Calculations on indium replacing tantalum in Sr<sub>2</sub>ZrTaO<sub>6</sub> in P-1 (on 1 of 4 sublattice sites) with DFT-r2SCAN yield a N(E) within ~0.4 eV of E<sub>F</sub> of 0.145 states/eV per atom.
With DFT (LDA), we obtain for NbMo<sub>4</sub>CuAl<sub>2</sub> in Pm a N(E) within ~0.4 eV of E<sub>F</sub> of 0.625 states/eV per atom.